{"formula": "gas-phase reaction Te(NMe2)2 + H2O → Te(NMe2)(OH) + HNMe2", "xc": "transition-state theory on CCSD(T)//PBE0-D3(BJ)", "remark": "not checked against measurements; the barrier from the reactants' complex may be much higher", "lg(k′/s⁻¹) at 200 °C and 100 Pa coreactant partial pressure, pseudo-first-order": -2.1, "lg(k′/s⁻¹) at 300 °C and 100 Pa coreactant partial pressure, pseudo-first-order": -1.2, "lg(k′/s⁻¹) at 400 °C and 100 Pa coreactant partial pressure, pseudo-first-order": -0.6}
{"formula": "gas-phase reaction Sb(OiPr)3 + NH3 → Sb(NH2)(OiPr)2 + iPrOH", "xc": "transition-state theory on PBE0-D3(BJ)", "remark": "not checked against measurements; the barrier from the reactants' complex may be much higher", "lg(k′/s⁻¹) at 200 °C and 100 Pa coreactant partial pressure, pseudo-first-order": -3.3, "lg(k′/s⁻¹) at 300 °C and 100 Pa coreactant partial pressure, pseudo-first-order": -2.3, "lg(k′/s⁻¹) at 400 °C and 100 Pa coreactant partial pressure, pseudo-first-order": -1.7}